DFT results

Task: estimate the r2SCAN+rVV10 result for KCdRuCl6 (potassium cadmium ruthenium chloride) (P312).
Answer: hole effective mass in the ab plane 7.2 mₑ and hole effective mass along [001] 44 mₑ

Q: What does r2SCAN+U give for SrIn2CrF8 (P-1)?
A: The formation enthalpy is -2.96 eV atom⁻¹.

Task: estimate the r2SCAN result for the Ba-Mg-Pt compound Ba2MgPt2 (Immm).
Answer: distance between the nearest magnesium and platinum atoms 2.71 Å and distance between the nearest barium and platinum atoms 3.35 Å

Q: What does r2SCAN give for the Pd-Au-In compound Pd9AuIn2 (P4/mmm)?
A: The ω_p is 3.86 eV, the rms band velocity at the Fermi level is 3.43 ×10⁵ m/s, the λ × ρ_0 is 13.7 ×10⁻¹⁶ Ω m², the minimum plasma frequency is 3.67 eV, the max. plasma freq. is 3.95 eV and the product of resistivity and electron mean free path along the most favourable axis is 13.6 ×10⁻¹⁶ Ω m².

Task: estimate the r2SCAN result for the La-Ir-Sn compound La2IrSn8 (P4/mmm).
Answer: unscreened Drude plasma energy 3.42 eV, smallest principal value of unscreened ħω_p 2.60 eV, lowest-energy plasmon 14.00 eV, −ε_1/ε_2 at 633 nm 0.42, total solar absorptance of an opaque surface 31 % and luminous transmittance of a 10 nm thick film 16 %

Q: What does r2SCAN give for the Mg-Hf compound Mg15Hf (P-6m2)?
A: The ω_p is 3.72 eV, the rms band velocity at the Fermi level is 5.13 ×10⁵ m/s, the λ × ρ_0 is 20.9 ×10⁻¹⁶ Ω m², the minimum plasma frequency is 2.87 eV, the max. plasma freq. is 4.08 eV and the product of resistivity and electron mean free path along the most favourable axis is 17.7 ×10⁻¹⁶ Ω m².

Q: What does r2SCAN give for the Ni-V-Ga compound Ni2VGa (Fm-3m)?
A: The ω_p is 3.58 eV, the rms band velocity at the Fermi level is 2.87 ×10⁵ m/s and the λ × ρ_0 is 11.2 ×10⁻¹⁶ Ω m².

Task: estimate the r2SCAN result for GdWO4Br (P-1).
Answer: average Bader charge of Gd 2.24 e, average Bader charge of W 3.00 e, average Bader charge of O -1.13 e and average Bader charge of Br -0.70 e

Q: What does r2SCAN give for Ru (Fmm2)?
A: The volume-normalised absorption cross-section of a small spherical particle in water over 400–700 nm is 5.1 μm²/μm³ and the volume-normalised absorption cross-section of a small spherical particle in water over 700–1350 nm is 2.2 μm²/μm³.

Q: What does r2SCAN give for CsCl-type MnHg?
A: The volume-normalised absorption cross-section of a small spherical particle in water over 400–700 nm is 16 μm²/μm³ and the volume-normalised absorption cross-section of a small spherical particle in water over 700–1350 nm is 5.2 μm²/μm³.

Q: What does r2SCAN+rVV10 give for UHfS4 (uranium hafnium sulfide) (Imma)?
A: The formation enthalpy is -1.73 eV atom⁻¹.

Q: What does r2SCAN give for the Sr-Ir-Zn-Sn compound Sr2IrZn3Sn4 (P-4m2)?
A: The formation enthalpy is -0.37 eV atom⁻¹.

Task: estimate the r2SCAN result for U3Pd20Si6 (Fm-3m).
Answer: g(E_F) 0.37 per eV per atom

Q: What does r2SCAN+U give for LaFePoO6 (P-31c)?
A: The V_zz(Po) is 5.46 ×10²¹ V/m², the η of the EFG at Po is 0.00, the V_zz(O) is 10.4 ×10²¹ V/m², the η of the EFG at O is 0.45, the absolute value of eQV_zz/h at the oxygen nucleus is 6.44 MHz and the highest-frequency O NQR line is 1.86 MHz.

Task: estimate the r2SCAN+rVV10 result for C8H8BrClO (P2_1/c).
Answer: 4p orbital population per Br atom (occupied states) 5.1, normalized first moment of the occupied Br 4p projected density of states about the VBM -2.29 eV, 3p orbital population per Cl atom (occupied states) 5.1 and normalized first moment of the occupied Cl 3p projected density of states about the VBM -3.31 eV

Task: estimate the r2SCAN result for the Mg-Cu-In compound MgCu8In3 (R3m).
Answer: ρλ along the worst axis 10.9 ×10⁻¹⁶ Ω m²